Calculated properties

## tetragonal BeCdGe2P4 [I-4]
r²SCAN results
remark: without LO-TO splitting
highest-frequency Γ mode without LO–TO splitting: 520 cm^-1

## tetragonal Cs2HgPbSe4 [I-4]
HSE06 results
remark: without LO-TO splitting
highest-frequency Γ mode without LO–TO splitting: 196 cm^-1

## Zr4PtCu [Cmmm]
EAM (force field) results
remark: doubtful: it relaxed to a cell whose proportions differ from the given one's by over 8%; without LO-TO splitting
highest-frequency Γ mode without LO–TO splitting: 204 cm^-1

## Ag2CdSiSe3Te [Cm], -3% biaxial strain in the (100) plane
HSE06 results
remark: without LO-TO splitting
highest-frequency Γ mode without LO–TO splitting: 427 cm^-1

## Ba2TiSnSe6 [Fm-3m]
r²SCAN results
remark: without LO-TO splitting
highest-frequency Γ mode without LO–TO splitting: 232 cm^-1

## tetragonal Fe2Co [I4/mmm], pressure: 12 GPa
MACE-MPA-0 (machine-learned potential) results
remark: without LO-TO splitting
highest-frequency Γ mode without LO–TO splitting: 287 cm^-1

## tetragonal HfZrMoRh [P4mm]
PET-OMat-S (machine-learned potential) results
remark: without LO-TO splitting
highest-frequency Γ mode without LO–TO splitting: 205 cm^-1

## tetragonal Ba4MgIn [P4/mmm]
GGA-PBEsol results
remark: without LO-TO splitting
highest-frequency Γ mode without LO–TO splitting: 164 cm^-1

## MgBe2ZnS4 [P-42m], -1% biaxial strain in the (001) plane
HSE06 results
remark: without LO-TO splitting
highest-frequency Γ mode without LO–TO splitting: 576 cm^-1

## rhombohedral Sn5ZnS3Se3 [R3], fixed Cd5ZnS3Se3 cell
GGA-PBEsol results
remark: without LO-TO splitting
highest-frequency Γ mode without LO–TO splitting: 285 cm^-1

## SrZrO2Se [P4mm]
r²SCAN results
remark: without LO-TO splitting
highest-frequency Γ mode without LO–TO splitting: 483 cm^-1

## monoclinic InAlSe3 [C2/m]
HSE06+D3(BJ) results
remark: without LO-TO splitting
highest-frequency Γ mode without LO–TO splitting: 402 cm^-1

## tetragonal CaMgAu2 [P4/mmm]
vdW-DF results
remark: without LO-TO splitting
highest-frequency Γ mode without LO–TO splitting: 222 cm^-1

## monoclinic CaClI [C2/m]
rVV10 results
remark: without LO-TO splitting
highest-frequency Γ mode without LO–TO splitting: 237 cm^-1

## Al3P2As [Imm2], -1.6% biaxial strain in the (001) plane
GGA-PBEsol results
remark: without LO-TO splitting
highest-frequency Γ mode without LO–TO splitting: 441 cm^-1

## tetragonal MgYScPt2 [I-4m2], (001) biaxial strain, ε∥ = +1.5%, ε⊥ = 0
r²SCAN results
remark: without LO-TO splitting
highest-frequency Γ mode without LO–TO splitting: 330 cm^-1